At the r²SCAN+rVV10 level, F-43m InP(100)/Pa-3 PtAs2(100) shows a work of separation of 1.89 J/m², a shortest distance across of 2.26 Å and an interface dipole of 0.451 eV. According to r²SCAN+rVV10 with HSE06 band edges, Cmcm Ca3VN3(100) on Ia-3 In2O3(100) has a valence offset (film less substrate) of 2.70 eV and a conduction offset (film less substrate) of 2.00 eV. According to r²SCAN+rVV10, R-3m Ca2PI(10-14) on F-43m InP(110) has a work of separation of 0.797 J/m², a shortest distance across of 2.72 Å and an interface dipole of -1.51 eV. At the r²SCAN+rVV10 level, P63/mmc WSe2(0001) on R-3m Bi2Te2S(0001) shows a work of separation of 0.274 J/m², a shortest distance across of 3.67 Å and an interface dipole of 0.00695 eV.